DFT (PBEsol) predicts that TiCaK2Se4 [P1] has an atomic volume of 26.3 Å³/atom.

rVV10 gives C2H8IN [C2/m] an atomic volume of 11.1 Å³/atom.